First-principles data

## ZrCo4Al in F-43m
r²SCAN results
permittivity at 633 nm (ε1): -3.7
permittivity at 633 nm (ε2): 24

## LiPdGa2 in Fm-3m, #225
r²SCAN results
permittivity at 633 nm (ε1): -2.2
permittivity at 633 nm (ε2): 15

## MgPdCuZn in F-43m
r²SCAN results
permittivity at 633 nm (ε1): -13
permittivity at 633 nm (ε2): 1.7

## Sc5Ir4Ag in P4/mmm, #123
r²SCAN results
permittivity at 633 nm (ε1): -8.8
permittivity at 633 nm (ε2): 12

## Zr3Pd4Cu2 in C2/m, #12
r²SCAN results
permittivity at 633 nm (ε1): 9.4
permittivity at 633 nm (ε2): 19

## La2Ag6Zn3 in P-62m, #189
r²SCAN results
permittivity at 633 nm (ε1): -11
permittivity at 633 nm (ε2): 13

## TiIrP in P2_1/m, #11
r²SCAN results
permittivity at 633 nm (ε1): 8.9
permittivity at 633 nm (ε2): 26

## Sc3PdCu2In3 in P-62m
r²SCAN results
permittivity at 633 nm (ε1): -1.3
permittivity at 633 nm (ε2): 21